Simulation summary

Calculations on a substitutional Nb dopant in Si (charge 0, spin 1/2, about D2d symmetry, nucleus: Si with 3 Si at 2.34 to 2.35 Å and 1 Nb at 2.51 Å, 2.51 Å from the atom with the most spin, mean of 4 alike) with DFT-HSE06 (remark: the isotropic part lacks core polarization) yield a ²⁹Si a_iso of 31.8 MHz and an axial component b of the ²⁹Si hyperfine tensor (A∥ = a + 2b) of 1.50 MHz.